First-principles data

Formula & Space group & System & Functional & Remark & Result \\
\hline
monoclinic Ca$_2$Sn$_3$O$_8$ & C2/m & - & hybrid DFT (HSE06) & - & computed lowest direct bandgap 4.59 eV \\
rhombohedral Ca$_2$LaPt$_2$ & R$\bar{3}$ & - & DFT (r2SCAN) & - & E$_{form}$ -0.96 eV per atom \\
monoclinic Pb$_3$TiO$_5$ & P2$_1$ & - & r2SCAN+rVV10 & - & net spin moment 0.00 μB per atom \\
tetragonal In$_2$SnSe(1 1 0) surface & I$\bar{4}$2d & - & r2SCAN+rVV10 & - & ionization potential (IP) 4.73 eV \\
monoclinic CuMn$_2$O$_5$ & C2/c & - & r2SCAN+U+rVV10 & - & atomic volume 9.6 Å3/atom \\
orthorhombic sodium octahydrotriborate (NaB$_3$H$_8$) & Pmn2$_1$ & - & r2SCAN+rVV10 & - & G-modulus 10 GPa; Young's modulus (Y) 26 GPa \\
rock-salt scandium monosulfide & Fm$\bar{3}$m & - & r2SCAN+rVV10 & - & net spin moment 0.00 μB per atom \\
CuInSnS$_4$ thiospinel & Imma & - & r2SCAN+rVV10 & - & G-modulus 36 GPa; Young's modulus (Y) 94 GPa \\
orthorhombic RaBrCl & Pnma & - & r2SCAN+rVV10 & - & E$_{form}$ -2.69 eV per atom \\
arsenopyrite-type OsAsS & - & - & DFT (r2SCAN) & - & G-modulus 129 GPa; Young's modulus (Y) 313 GPa \\
orthorhombic FeCoSi & Pnma & - & DFT (r2SCAN) & - & maximum atomic magnetic moment μ$_{max}$ 2.60 Bohr magnetons; volume magnetization μ$_{0M}$ 1.20 T; modulus of the electron spin polarization P(E$_F$) 46 %; energy gain of the FM state over the most stable alternative spin configuration 41 meV per magnetic atom \\
orthorhombic antimony trisulfide & - & - & r2SCAN+rVV10 & without LO-TO splitting & highest Γ-point phonon frequency 343 cm^-1 \\
orthorhombic ZrGe$_3$ & Cmcm & - & DFT (r2SCAN) & - & computed electronic band gap 0.00 eV \\
AgInTeSe & I212121 & - & r2SCAN+rVV10 & - & mass density 5.86 g/cm3; decomposition energy (negative if stable) 11 meV/atom; crystal binding energy relative to isolated atoms 3.16 eV per atom \\
CaSO4 & Pnma & - & hybrid DFT (HSE06) & - & computed electronic band gap 7.57 eV \\
Lu6Ni2Ga & Immm & (101) surface, no spin & DFT (r2SCAN) & - & surface energy σ 1.31 J/m^2 \\